Calculated properties

[ωB97X-D3(BJ)] gaseous WOF4(AsH3)⁻, doublet, anion of: (arsine)tetrafluorooxotungsten: ZPE correction = 0.953 eV
[ωB97X-D3(BJ)] gaseous MoCl3(NEt2)⁺, doublet, cation of: trichloro(diethylamido)molybdenum: ZPE correction = 3.940 eV
[ωB97X-D3(BJ)] gaseous Al(MeCp)Me2⁻, doublet, rearranged, anion of: dimethyl(methylcyclopentadienyl)aluminium (remark: the ion is at best metastable): ZPE correction = 4.927 eV
[ωB97X-D3(BJ)] gaseous In(NCO)3⁺, doublet, cation of: tris(isocyanato)indium: ZPE correction = 1.038 eV